formula; symmetry; system; functional; remark; result
CoAl; Pm-3m, No. 221; free-standing [111] NW (diameter 1.47 nm), 74 atoms/cell, cell formula Al₃₇Co₃₇; DFT (PBEsol); functionals differ widely on its moments; "highest atom-resolved magnetic moment 0.47 μB; minimum local magnetic moment (negative if antiparallel to the largest) -0.03 μB; net total of the atom-resolved magnetic moments (74-atom cell) 7.77 μB"
intact Al–O bond near the interface of amorphous Al₂O₃ on a SnO(001) substrate; -; 0.4 Å into the amorphous Al2O3 from interface 1, total charge 0, reaction: Al-O + HF → Al-F + H-O; r²SCAN+rVV10; "one path at one site in one model; the bonds that change differ from those named; an end point may not be fully relaxed; may include a change elsewhere in the stack; not checked against measurements"; E_FS relative to neutral site + HF(g) -1.05 eV
bare Ni(111); -; ordered monolayer of the alkyne C14H26 (R-C≡CH → RCC* + ½ H2, R = dodecyl), 5.5 molecules per nm², 2 per cell; BEEF-vdW on rev-vdW-DF2 geometries; not checked against measurements; "reaction energy per molecule relative to the uncoated surface and gas-phase molecules (negative = favorable) -1.86 eV; substrate workfunction (WF) before SAM deposition 5.28 eV"
non-crystalline In-Ga oxide of metal composition In:Ga = 1:5; -; "Ga atom (bonded to 5 O; 3.00 Å from the defect) at interstitial H (charge -1; as a hydroxyl; nearest metals Ga at 2.5 Å, Ga at 2.5 Å, Ga at 2.6 Å, Ga at 2.6 Å and Ga at 3.0 Å)"; LAK on r²SCAN geometries; "such values missed their lab check; a learned potential made the glass; metals trap two of the electrons, and in HSE06 such forms are almost never as stable as charge +1"; C_Q(⁷¹Ga) 13.9 MHz
N₂O* → NO* + N* on Rh(111) precovered with 9.9 O/nm²; -; 1.01 nm² surface supercell; r²SCAN+rVV10//rev-vdW-DF2; "the same calculation in rev-vdW-DF2 missed its lab check on clean surfaces' barriers; the barrier may be far too high, as the path may not begin at the reactant's lowest pose; the layer rearranges into a higher form than its reference, and a lower one may exist; the search may have missed a lower arrangement of the layer; the saddle is mainly another motion than the bond's breaking; the slab's lower magnetic state isn't used; it binds differently on the clean surface"; transition-state energy relative to that on the clean surface, both referenced to the gas phase 1.87 eV
reaction HfCl₄(AsH₃)(g) + e⁻ → HfCl₄⁻(g) + AsH₃(g); -; -; CCSD(T)//ωB97X-D3(BJ); not checked against measurements; thermochemical threshold E_th(0 K) -0.87 eV
amorphous In-Ga-Zn oxide (In:Ga:Zn = 2:1:3); -; "In atom (bonded to 5 O; 3.00 Å from the defect) at interstitial H (charge -1; as a hydroxyl; nearest metals Zn at 2.6 Å, Zn at 2.6 Å, In at 2.6 Å, In at 2.8 Å and In at 2.8 Å)"; r2SCAN meta-GGA; "such values missed their lab check, which had only other elements; a learned potential made the glass; it may ionize in a larger cell; metals trap two of the electrons, and in HSE06 such forms are almost never as stable as charge +1; includes a lasting rearrangement of the glass; the sign means little, as η is near 1"; "QCC C_Q for In-115 300 MHz; EFG tensor asymmetry 0.90"
amorphous In-Ga oxide (In:Ga = 1:2); -; "In atom (neighbours O at 2.11, 2.13, 2.25, 2.26, 2.27 and 2.50 Å; nearest metal Ga at 3.10 Å; 4.33 Å from the defect) at an O vacancy holding one H (charge 0; as H on metal; the missing O was bonded to 4 Ga; nearest metals Ga at 1.7 Å, Ga at 2.0 Å, Ga at 2.1 Å, Ga at 2.1 Å and Ga at 3.3 Å)"; r2SCAN meta-GGA; "not checked against measurements; a learned potential made the glass; this method's Ga and In couplings were 30 to 70% too small in two measured radicals; the isotropic part lacks core polarization; this form is never the stable one in HSE06"; "a_iso(¹¹⁵In) 189 MHz; principal ¹¹⁵In hyperfine coupling constant of least magnitude 186 MHz; intermediate-magnitude principal value of the ¹¹⁵In hyperfine tensor 186 MHz; largest-magnitude principal value of the ¹¹⁵In hyperfine tensor 197 MHz"
reaction TaH3Cp2(g) + Si2Cl6(g) + 19/6 H2(g) → TaSi2(s) + 10/3 CH3CCH(g) + 6 HCl(g); -; -; rev-vdW-DF2; this method missed its lab check, putting depositions too far uphill; "reaction energy without zero-point or thermal corrections 8.19 eV; ΔG at 200 °C with each gas at 1 bar 4.61 eV; ΔG at 300 °C with each gas at 1 bar 3.87 eV; ΔG at 400 °C with each gas at 1 bar 3.14 eV"
one H atom on a free-standing h-BN sheet, one layer thick, with a Stone–Wales bond-rotation defect; -; after relaxation the defect differs on its two sides, one called upper; rev-vdW-DF2 on r²SCAN+rVV10 geometries; "r2SCAN+rVV10 missed the one such barrier measured; the atom heals the defect; the atom probably desorbs more easily than it passes; partly strain, at r2SCAN+rVV10's lattice constant"; "penetration barrier from the upper side, relative to the initially adsorbed state 1.41 eV; barrier to pass through the sheet from where it lands, from below 1.66 eV"
F adsorbed on clean Ag(111), coverage 20.8 nm⁻²; -; surface unit cell of 0.86 nm²; r²SCAN+rVV10; "a rebuilt layer, which a real surface needn't reach; from a provisional projection"; "mean F–Ag pair ICOHP for added F located more than 0.6 Å below the topmost of its 6 bonded Ag -0.48 eV; F–Ag bond order ⟨ICOBI⟩ for added F with 6-fold Ag coordination and at least one bonded Ag more than 0.6 Å above it 0.06"
gaseous GeF4(thf); -; name: tetrafluoro(tetrahydrofuran)germanium; binary-encounter-Bethe (BEB) theory on G0W0 levels//ωB97X-D3(BJ); not checked against measurements; electron energy at the ionization cross section maximum 95 eV
non-crystalline In-Zn oxide of metal composition In:Zn = 5:1; -; O atom (neighbours Zn at 2.08 Å (which has 4 O), In at 2.18 Å (5 O), In at 2.20 Å (6 O), In at 2.35 Å (6 O)), melt-quench model no. 2, without defects, 1 eV smearing, energy calibration from the experimental ZnO peak position; r²SCAN with half a core hole; "not checked against measurements; a learned potential made the glass"; "O K-edge σ_abs at peak 1 of 2 0.89 Mb; cross section at the 2nd of 2 maxima in the O K-edge NEXAFS 1.29 Mb"
HfZrO₄; Pc, No. 7; substitutional Al on the Zr site neighboring substitutional N on the O site, polar orthorhombic phase, Hf and Zr in alternate (001) planes, charge -1, spin 1/2, on the O site with 1 Hf and 2 Zr at a mean 2.11 Å, about C1 symmetry, nucleus: O with 2 Hf at 2.05 to 2.12 Å and 1 Zr at 2.16 Å, 2.88 Å from the atom with the most spin; r²SCAN on HSE06 geometries; in a test radical the isotropic part was over 25% off the all-electron value; "¹⁷O isotropic hyperfine coupling constant -8.50 MHz; ¹⁷O dipolar hyperfine coupling T (A∥ = a_iso + 2T) -3.57 MHz"
otherwise H-terminated diamond (110) surface; -; "reaction SiH2(g) → SiH2* (addition to dangling bonds; the Si atom bridges the two sites) at two bonded surface atoms (bare C and bare C), surface cell area 1.07 nm²"; r²SCAN+rVV10; -; "length of the shorter of the two newly formed Si–C bonds in the product 1.87 Å; r(Si-C) of the longer of the two newly formed bonds in the final state 1.87 Å"
H adatom on H-precovered (21.5 per nm²), Al-terminated Al₃Ta(110); -; 1.4 nm² surface supercell; optB88-vdW//rev-vdW-DF2; "the same calculation in rev-vdW-DF2 missed its lab check on clean surfaces; the layer rearranges into a higher form than its reference, and a lower one may exist; the layer is metastable"; "formation energy relative to H₂(g) 0.30 eV; change in adsorption energy relative to the clean surface (positive = weaker binding) 0.25 eV"